Simulation summary

Crystal & Space group & Case & Method & Result & experimental value \\
\hline
rhombohedral Ac2BiI2 & R3m & - & optB86b-vdW & density 7.01 g cm⁻³; Fermi-level density of states 0.82 per eV per atom & - \\
tetragonal CsNaPd4P4 & P4/mmm & - & r2SCAN meta-GGA & magnetic moment per atom 0.00 μB per atom & - \\
Pd2Pb2Ge & Cmc21 & - & r2SCAN+rVV10 & magnetic moment per atom 0.00 μB per atom & - \\
ScAu4 & I4/m & (110) surface & r2SCAN+rVV10 & surface energy 1.64 J/m2 & - \\
cubic YRh2Sb & Fm-3m & (110) face & r2SCAN meta-GGA & surface energy 0.80 J/m2 & - \\
kyanite-type Al2GeO5 & - & - & HSE06 hybrid DFT & computed band gap 5.99 eV & - \\
cubic Pt3Al & Fm-3m & - & r2SCAN meta-GGA & density 16.83 g cm⁻³; ΔE vs. competing phases 245 meV atom⁻¹; cohesive energy (E_coh) 5.65 eV per atom; Fermi-level density of states 0.48 per eV per atom & Pt3Al (phase not stated): density 17.453 g/cm³ (X-ray) \\
hexagonal LiIr3 & P-6m2 & - & DFT (PBE) & ΔEf -0.02 eV per atom & - \\
orthorhombic ReRh & Pmma & - & r2SCAN meta-GGA & ΔEf -0.20 eV per atom & - \\
NV⁻ in 3C-SiC (cap: C, side: Ge, back: Sn) at strain ε = (−2, +2, +2)% & - & - & r2SCAN hyperfine tensor & ¹³C hyperfine dipole–dipole term b at the C1 position 20.9 MHz & - \\
+0.32%-strained Si with Ga concentration 3×10¹³ cm⁻³ & - & - & effective-mass theory with HSE06 parameters and dopant level, in ionisation statistics & T_freeze-out 58.1 K & - \\
orthorhombic TlCdZrF7 & Cmcm & - & r2SCAN meta-GGA & average volume per atom 16.1 Å³ per atom & - \\
AlN: AlN with 1 C, 1 Sc and 3 H added, and 1 Al removed, structure ff4498 & - & - & r2SCAN meta-GGA & E_rel (start = 0) -3.95 eV & - \\
hexagonal BAs & P63mc & H_i & r2SCAN, against HSE06's band edges & donor CTL below the CB minimum 1.36 eV; acceptor level of interstitial hydrogen above the valence-band maximum 0.59 eV; deepest defect level measured from the nearest band edge 0.59 eV & - \\
monoclinic Ba2BiPuO6 & C2/m & neutral V_O, O-rich & r2SCAN meta-GGA & energy of formation 3.34 eV & - \\
rhombohedral LaLuO3 & R3c & - & r2SCAN meta-GGA & B0 131 GPa & - \\
MgHfIr2Sb2 & P-4m2 & - & r2SCAN meta-GGA & magnetic moment per atom 0.00 μB per atom & - \\
Sm2O3 & P-3m1 & - & r2SCAN meta-GGA & density 7.86 g cm⁻³; ΔE vs. competing phases 17 meV atom⁻¹ & Sm2O3 (monoclinic, C2/m): density 7.43 g/cm³ \\
orthorhombic Ba2CuO2I & Pmmn & - & r2SCAN+rVV10 & density 4.76 g cm⁻³; ΔE vs. competing phases 33 meV atom⁻¹; cohesive energy (E_coh) 4.76 eV per atom & - \\
tetragonal Ba2Sb & I4/mmm & - & r2SCAN+rVV10 & computed band gap 0.00 eV & - \\
hexagonal Ir5Ga & P63/mcm & (11-20) face & r2SCAN meta-GGA & electron work function 5.26 eV & - \\
monoclinic Pb5O4I2 & C2/m & - & DD-r2SCANH with spin-orbit coupling & computed band gap 2.66 eV & - \\
vacancy-ordered double perovskite Rb2PdCl6 & - & - & HSE06 hybrid DFT & computed Eg^dir 2.59 eV; density 3.16 g cm⁻³; ΔE vs. competing phases -49 meV atom⁻¹ & - \\
rhombohedral Li16Ga15AlO32 & R-3m & - & r2SCAN meta-GGA & ΔEf -2.22 eV per atom & - \\